Computed values

BaRhO6I [P312] by AM05 -> electron effective mass 1.21 m₀
Na2Li2SSe [No. 99] by WC -> electron effective mass 0.26 m₀
lithium tantalum osmium germanide LiTaOsGe [No. 216] by PBEsol -> electron effective mass 0.36 m₀
CuIn3P2Te2 [No. 115] by TASK -> electron effective mass 0.08 m₀
cadmium tin oxide CdSnO3 [No. 161] by r2SCAN -> electron effective mass 0.19 m₀
Pb4Cd2Se3S3 [No. 5] by PBEsol (remark: doubtful: it relaxed to a cell whose proportions differ from the given one's by over 8%) -> electron effective mass 0.18 m₀
lithium scandium rhodium antimonide LiScRhSb [No. 216] by LDA -> electron effective mass 0.54 m₀
Zn3In3As2PTe3 [No. 8] by PBEsol -> electron effective mass 0.03 m₀
barium zirconium lead oxide Ba2ZrPbO6 [No. 87] by mBEEF -> electron effective mass 0.36 m₀
Rb2SrSe2O8 [No. 166] by r2SCAN -> electron effective mass 0.51 m₀
B2NP [No. 115] by r2SCAN -> electron effective mass 0.31 m₀
CaMg3Si2 [Pn-3m] by r2SCAN -> electron effective mass 0.21 m₀
indium gallium arsenide InGa5As6 [No. 146] by mBJ -> electron effective mass 0.09 m₀
strontium palladium platinum oxide Sr2PdPtO6 [No. 149] by rMS-RPBEl -> electron effective mass 1.79 m₀
sodium tantalum niobium oxide Na3Ta2NbO9 [No. 65] by PBEsol (remark: doubtful) -> electron effective mass 0.40 m₀
B3N2P [No. 21] by HLE17 -> electron effective mass 0.41 m₀
MgGePAs [No. 24] by GLLB-SC -> electron effective mass 0.42 m₀
KCdSbBr3Cl3 [No. 1] by PBEsol (remark: doubtful) -> electron effective mass 0.94 m₀
TiSiN2O [No. 9] by r2SCAN -> electron effective mass 6.12 m₀
KPbSeI [R3m] by r2SCAN -> electron effective mass 0.55 m₀
intermetallic ReAlSn [No. 107] by PBEsol (remark: doubtful: the gap is so narrow that the bands may be inverted) -> electron effective mass 0.39 m₀
RbScTeSe [P1] by r²SCAN+D3(BJ)-ATM (remark: doubtful) -> electron effective mass 0.68 m₀
SnGe2SiO8 [No. 71] by r2SCAN -> electron effective mass 0.28 m₀
CsAsSTe [R3m] by GAM -> electron effective mass 0.16 m₀
SnSi5C6 [P3m1] by r2SCAN -> electron effective mass 0.46 m₀
magnesium cadmium mercury sulfide MgCdHgS3 [No. 44] by rMGGAC -> electron effective mass 0.22 m₀
Ag2Au2TeSe [Cmm2] by rVV10 (remark: doubtful: the gap is so narrow that the bands may be inverted) -> electron effective mass 0.16 m₀
Be3Zn5S7Se [No. 156] by HLE16 -> electron effective mass 0.34 m₀
SnSi3O8 [No. 47] by mBJ -> electron effective mass 0.40 m₀
KCaAs [P4/nmm] by r2SCAN -> electron effective mass 0.27 m₀
strontium lanthanum tin oxide SrLa2SnO6 [No. 146] by PBEsol -> electron effective mass 0.54 m₀
cesium silver sulfide CsAgS [No. 194] by PBEsol -> electron effective mass 0.10 m₀